r2SCAN on r2SCAN+rVV10 geometries run on hydroxylated monoclinic HfO2(-111), with 2.3 terminal OH and 2.3 bridging OH per nm², Cl atom (bonded to Ti; one of 2 alike) of intact adsorbed TiCl4, coverage 0.76 per nm² (remark: a bond of the surface opens) finished: Bader charge of Cl (ground state) = -0.58 e, Bader charge of Cl (with the core hole, counting its charge) = 0.06 e, adsorbate's gain of Bader electrons with the core hole (which overstates the charge transfer) = 0.19, range of the initial-state Cl 2p3/2 shifts over the like atoms (highest less lowest) = 0.12 eV
RPBE//r2SCAN+rVV10 run on unpassivated AlN(101̄0) surface, etch step *NH2 + *NH → *N + NH3(g) (NH3 forming from NH2 and a neighbouring NH; once the site has reacted with 3 HCl), 0.93 nm² supercell (remark: not checked against measurements; the initial surface may have a lower form) finished: reaction energy (to the separated products) = 3.34 eV, reaction energy (to the adsorbed products, before desorption) = 2.60 eV
optB88-vdW//rev-vdW-DF2 run on the reaction N2H4* → NH2NH* + H* on Mo(110) (remark: the same calculation in rev-vdW-DF2 missed its lab check) finished: activation barrier from the adsorbed reactant = 0.63 eV, energy of the transition state relative to the gas-phase reactant = -1.09 eV
optB88-vdW//rev-vdW-DF2 run on reaction O2* → 2 O* on Ni/Si-terminated NiSi(010) (axes b < a < c) (remark: not checked against measurements) finished: reaction energy (each species adsorbed separately) = -4.12 eV
DFT (r2SCAN) run on amorphous InGaZnO4 of low density (5.53 g/cm³), O atom (bonded to 1 In and 2 Ga; 2.64 Å from the defect) at an O vacancy holding one H (charge +1; as H on metal; the missing O was bonded to 2 In and 1 Ga; nearest metals Ga at 2.0 Å, In at 2.1 Å, In at 2.7 Å, Ga at 3.0 Å and Zn at 3.3 Å) (remark: not checked against measurements; a learned potential made the glass; without the cell's charged background, about 0.2 eV higher per unit of positive charge; with the core hole its sign may differ) finished: initial-state O 1s binding-energy shift (relative to its element's mean in the defect-free film) = 0.10 eV, initial-state O 1s binding-energy shift (relative to the same atom without the defect) = 0.44 eV
r2SCAN+rVV10 run on La_Hf–V_O complex at the 180° (010) domain wall in orthorhombic Pca2_1 HfO₂, sign change of the tetragonal order parameter at a locally Pbca wall, polar sheets in register, charge +1 defect at (x, y, z) = (0, 0, 0) and (0.25, -0.25, 0.25) of the nonpolar parent cell, 3-fold O site, one such defect every 53 Å² of wall (remark: not checked against measurements; the defect's form is only metastable; a lower form on the path isn't counted; uncorrected for its images' field, which can attract the wall) finished: binding energy to the wall (positive if they attract) = -0.040 eV
hybrid DFT (HSE06) run on β-Si3N4 in P63/m, Zn on Si's site, charge 0, spin 1, about Cs symmetry, nucleus: Si with 4 N at 1.72 to 1.75 Å, 1.75 Å from the atom with the most spin, mean of 2 alike finished: net spin on the atom (in its Voronoi cell) = 0.003 electrons, net s spin on the atom (in its PAW sphere) = -0.003 electrons, net p spin on the atom (in its PAW sphere) = -0.007 electrons, net d spin on the atom (in its PAW sphere) = 0.007 electrons
ωB97M-V//ωB97X-D3(BJ) run on formation of the NH₃⁺/InCl₃⁻ ion pair in electron collisions with free InCl₃(NH₃) molecules (remark: not checked against measurements) finished: thermochemical threshold energy at 0 K = 8.93 eV
r2SCAN+rVV10 run on layered hexagonal AlN alloyed with B (4.17% of the cation sublattice), flat layers imposed, epitaxial constraint: wurtzite-phase (0001), biaxial strain -3%, single quasirandom configuration, Al₄₆B₂N₄₈ finished: mean Bader charge of Al = 2.52 e, mean Bader charge of B = 2.33 e, mean Bader charge of N = -2.51 e
hybrid DFT (HSE06) run on zincblende gallium antimonide, F atom occupying a Sb lattice site (remark: an unsure finite-size correction; spin-orbit coupling matters here, and is left out) finished: transition level above valence band (0/-2) = 0.45 eV, transition level below conduction band (0/-2) = 0.43 eV
r2SCAN+rVV10 run on amorphous Al₂O₃ surface bearing 7.2 OH groups per nm², MoO2Br2 adsorbed, surface cell area 1.11 nm² (remark: includes a surface proton's move; one patch of a glass that a learned potential made; the slab has a lower form) finished: shortest distance from the molecule's Mo to the surface's O = 2.11 Å, elongation of the molecule's most stretched Mo-Br bond on adsorption = 6 %, net Bader charge of the adsorbed molecule = -0.18 e
transition-state theory on PBEsol run on Cu adatom (single) on Cu(111), top layer Cu_3Mo in composition (remark: not checked against measurements; the added element's arrangement is assumed; the prefactor is assumed, and may be tenfold off) finished: rate per path of exchange with a surface atom (25 °C) = 330 s⁻¹, rate per path of exchange with a surface atom (100 °C) = 32000 s⁻¹, rate per path of exchange with a surface atom (250 °C) = 5.8e+06 s⁻¹, rate per path of exchange with a surface atom (400 °C) = 1e+08 s⁻¹